DFT results

At the BEEF-vdW on rev-vdW-DF2 geometries level, an ordered monolayer of the carboxylic acid C8H8O2 (R-COOH → RCOO* + ½ H2, R = benzyl) on bare Co(0001) (4.76 molecules per nm², 2 per cell) (remark: not checked against measurements; uncertain by about 0.2 μB) shows a ΔM$_{spin}$ of the FM slab upon adsorption of 0.0 μB per molecule.